Calculated properties

| crystal | case | theory | remark | vertical level above valence band of amorphous Si3N4 (charge 0 to +1) [eV] | relaxation energy after the vertical transition (charge 0 to +1) [eV] | mass-weighted displacement ΔQ between the charge states (+1/0) [amu^½ Å] |
|---|---|---|---|---|---|---|
| P on the Si site near the interface of SiO₂ on Si₃N₄ | mixed N/O coordination (1 N, 3 O), 0.9 Å inside a-SiO₂ from interface 2 | HSE06 hybrid DFT | one site in one model; a metastable level; this method missed its lab check | -0.14 | 2.77 | 5.3 |